Compound	Case	Functional	Remark	Result
reaction Mo(C6H6)2* → Mo(cyclo[CCHCHCHCHCH])(C6H6)* + H* on Mo(110) precovered with 9.1 NH per nm²	1.75 nm² of surface per periodic cell	harmonic transition-state theory on RPBE//rev-vdW-DF2	the layer rearranges into a higher form than its reference, and a lower one may exist; the barrier may be too high, as the path starts above the reactants' lowest state; may be too fast, as any rise to the separated fragments isn't counted; the reactant is unbound in this method, so this means little	log₁₀ of the forward rate constant k_f (s⁻¹) at 200 °C 4.2; log₁₀ of the forward rate constant k_f (s⁻¹) at 300 °C 5.7; log₁₀ of the forward rate constant k_f (s⁻¹) at 400 °C 6.8
reaction Ru(dmbd)(CO)3* + O* → Ru(dmbd)(CO)2* + CO2* on Ru(0001) precovered with 7.5 O per nm²	1.59 nm² cell, dmbd: 2,3-dimethylbutadiene	harmonic transition-state theory on RPBE//rev-vdW-DF2	an adsorbed state may be short-lived; the barrier may be too high, as the path starts above the reactants' lowest state; only an estimate, as no saddle converged; may be too fast, as any rise to the separated fragments isn't counted	log10 of the forward rate constant in s⁻¹ at 200 °C, per site at unit coverages -13.2; log10 of the forward rate constant in s⁻¹ at 300 °C, per site at unit coverages -8.4; log10 of the forward rate constant in s⁻¹ at 400 °C, per site at unit coverages -5.1